According to r²SCAN+U, cubic lanthanum copper oxide (LaCuO3) (Fd-3m, No. 227) has an energy gain ΔE of the lowest spin order identified, collinear or noncollinear, vs. the candidate's own order of 0.0 meV per magnetic atom, a stabilisation energy of non-collinear magnetic order at fixed crystal structure of 0.0 meV per magnetic atom, an energy lowering from the most stable collinear to a non-collinear spin structure of 0.0 meV per magnetic atom, an energy lowering from the most stable planar or collinear to a non-coplanar spin structure of 0.0 meV per magnetic atom, an energy of the FM state above the lowest magnetic order (collinear or noncollinear) of 73 meV per magnetic atom and a magnetisation with non-collinear order allowed of 0.00 T.